Ca2(O2)F2 (No. 194) by r2SCAN+rVV10 => volume per atom 13.5 Å³ per atom
SrIn2Se2S2 (F222) by r2SCAN+rVV10 => volume per atom 27.3 Å³ per atom
Li2AuTaTe4 (C2/m) by DFT (r2SCAN) => volume per atom 25.0 Å³ per atom
Mg4GeP4 (No. 215) by DFT (r2SCAN) => volume per atom 21.8 Å³ per atom
LiZnInAsP (No. 25) by DFT (r2SCAN) => volume per atom 20.6 Å³ per atom
PbSn3Ge2Te6 (P3m1) by r2SCAN+rVV10 => volume per atom 30.6 Å³ per atom
LaRhC2 (No. 76) by r2SCAN+rVV10 => volume per atom 15.0 Å³ per atom
KNaCu6S4 (No. 12) by r2SCAN+rVV10 => volume per atom 16.7 Å³ per atom
SrAl2Te4 (No. 97) by r2SCAN+rVV10 => volume per atom 33.0 Å³ per atom
ThNi2Sn2 (No. 129) by r2SCAN+rVV10 => volume per atom 19.4 Å³ per atom
strontium aluminum niobate (No. 225) by hybrid DFT (HSE06) => volume per atom 11.7 Å³ per atom
hafnium carbodiimide (No. 60) by r2SCAN+rVV10 => volume per atom 15.1 Å³ per atom
Sc3MgB8 (No. 191) by DFT (r2SCAN) => volume per atom 9.9 Å³ per atom
La3GaO6 (No. 148) by DFT (PBEsol) => volume per atom 15.5 Å³ per atom
Al5O3N3 (No. 25) by DFT (r2SCAN) => volume per atom 11.3 Å³ per atom
ZrMoGeC (No. 187) by DFT (PBEsol) => volume per atom 14.4 Å³ per atom